Simulation summary

r²SCAN+U+rVV10 run on Cu2SbCl6 (space group C2, monoclinic) finished: number of electrons in occupied 3d states per Cu atom = 9.6, DOS-weighted average of E − E_VBM over occupied Cu 3d states = -2.50 eV, number of electrons in occupied 5s states per Sb atom = 1.9, DOS-weighted average of E − E_VBM over occupied Sb 5s states = -7.65 eV, number of electrons in occupied 5p states per Sb atom = 2.0, number of electrons in occupied 3p states per Cl atom = 5.5
DFT-r2SCAN run on Nb3IrS6 (space group P6_322, hexagonal) finished: number of electrons in occupied 5d states per Ir atom = 7.6, centroid of the occupied Ir 5d PDOS (E_F = 0) = -3.87 eV, number of electrons in occupied 4d states per Nb atom = 4.2, centroid of the occupied Nb 4d PDOS (E_F = 0) = -3.67 eV, number of electrons in occupied 3p states per S atom = 4.4, centroid of the occupied S 3p PDOS (E_F = 0) = -4.74 eV
r²SCAN+rVV10 run on PbCaK2Sb2 (space group Ibam, orthorhombic) finished: number of electrons in occupied 3p states per K atom = 6.0, DOS-weighted average of E − E_VBM over occupied K 3p states = -15.47 eV, number of electrons in occupied 6s states per Pb atom = 1.9, DOS-weighted average of E − E_VBM over occupied Pb 6s states = -8.32 eV, number of electrons in occupied 6p states per Pb atom = 2.2, number of electrons in occupied 5s states per Sb atom = 1.7
DFT-r2SCAN run on Al3Ga4AuCa2 (space group P-4m2, tetragonal) finished: number of electrons in occupied 5d states per Au atom = 9.6, centroid of the occupied Au 5d PDOS (E_F = 0) = -5.14 eV, number of electrons in occupied 4s states per Ga atom = 1.1, centroid of the occupied Ga 4s PDOS (E_F = 0) = -6.80 eV, number of electrons in occupied 4p states per Ga atom = 2.5, centroid of the occupied Ga 4p PDOS (E_F = 0) = -3.20 eV